Calculated properties

formula; symmetry; case; method; remark; result
Y₆Li₂Cu₁₀Sn₃Ge₉; P2, #3; long dopant–dopant distance; r2SCAN meta-GGA; -; "N(E) within ~0.4 eV of EF 0.306 states/eV per atom; binding energy Eb of the defect pair (negative for attraction) -0.079 eV"
Mg₃Au₂Zn₂; Cmmm, #65; (100)-oriented surface, film thickness 10.1 Å; optPBE-vdW; -; specific surface energy 0.94 J/m²
TaCo₂Al₅; P2/m, #10; -; HISS; -; computed Eg 0.00 eV
SrCo₃Ge₂; P6/mmm, #191; As dopant on a Ge site, sublattice concentration 1/12; r2SCAN meta-GGA; -; N(E) within ~0.4 eV of EF 0.702 states/eV per atom
Ca₃BSbO₃; P6₃/mmc, #194; Cl dopant on an O site, sublattice concentration 1/18; r2SCAN meta-GGA; doubtful; total spin magnetic moment of the cell 1 μB
La₅Ag₄; C2/m, #12; (010)-oriented surface, film thickness 4.0 Å; DFT (PBEsol); -; N(E) within ~0.2 eV of EF 1.439 states/eV per atom
TaNb8; I4/mmm; (100) surface, 4.9 Å film; r2SCAN+SOC; -; vacuum work function 3.58 eV
Sr₂ZnO₃; C2/c, #15; -; HSE06 hybrid DFT; -; shortest nearest-neighbor distance 1.950 Å
Ti₃GeC; Cmcm, #63; -; DFT (PBEsol); -; ΔHf -0.86 eV atom⁻¹
Y2O2Te; I4/mmm; neutral Te vacancy, 25-atom cell; r2SCAN meta-GGA; -; "computed maximum gap around the Fermi energy 2.047 eV; computed highest occupied to lowest unoccupied eigenvalue gap 0.093 eV"
Sc₂Mo₂Cr₇Co; Pm, #6; long dopant–dopant distance; HSEsol; doubtful: it includes the strain energy of another functional's geometry; binding energy Eb of the defect pair (negative for attraction) -0.165 eV
Au5AgSb; P4/mmm; neutral Au-on-Ag antisite, 28-atom cell, from the pure elements; DFT (PBEsol); -; formation energy 0.14 eV
MnNiSe₂O₈; P3̄m1, #164; -; r2SCAN meta-GGA; not the ground state; max. atomic spin moment ms 4.527 μB
RhZn₂Ga; P6₃/mmc, #194; neutral antisite Rh on the Ga sublattice, pure-element reservoirs, 32-atom supercell; HSE06 hybrid DFT; doubtful: it includes the strain energy of another functional's geometry; formation energy -0.41 eV
Au₂InBi; P6̄m2, #187; -; HSEsol; -; volume per atom 23.2 Å³ per atom
r-BN; R3m; O substituting for N, 1 in 32; r2SCAN meta-GGA; doubtful: the moment doesn't fit the electron count, so bands are partly filled on this k-mesh; "total spin magnetic moment of the cell 0.723 μB; max. atomic spin moment ms 0.022 μB"